{"formula": "tetragonal Ni7GaAs2", "sg": "I4/mmm", "case": "(100) facet, 3.6 Å film", "xc": "DFT (PBEsol)", "remark": "doubtful: the cells may differ in a second way, such as a distortion that only some of them made, so their differences needn't come from the stated change", "work function [eV]": 4.7}